DFT results

Q: What does GGA-PBE give for WCoAl (space group P3112)?
A: The electronic DOS in a window of about ±0.2 eV centered on the Fermi energy is 0.696 states/eV per atom.

When TaN (hcp) is measured, the Young's modulus is 575.6 GPa.
Task: estimate the r²SCAN result for tantalum nitride (space group P63mc).
Answer: electronic DOS in a window of about ±0.2 eV centered on the Fermi energy 0.186 states/eV per atom, Voigt–Reuss–Hill shear modulus 78.75 GPa, VRH Young's modulus 214.9 GPa, single-crystal elastic constant C11 346.7 GPa, single-crystal elastic constant C12 173.4 GPa and single-crystal elastic constant C13 217.2 GPa

Q: What does GGA-PBE give for TiCoGa5 (space group P4/mmm) (under uniaxial strain of +2% in the [001] direction)?
A: The electronic DOS in a window of about ±0.2 eV centered on the Fermi energy is 0.412 states/eV per atom, the strain energy Es is 2.421 meV atom⁻¹ and the σ_uniaxial (tensile > 0) is 2.674 GPa.

Task: estimate the GGA-PBE result for Cu2OSe (space group P-4m2) (+1.6% biaxial strain in the (001) plane, other dimensions held).
Answer: electronic DOS in a window of about ±0.2 eV centered on the Fermi energy 0.451 states/eV per atom, mean Fermi speed 4.606 10⁵ m/s, strain energy Es 3.876 meV atom⁻¹ and ⟨σ∥⟩ (tension positive) 2.584 GPa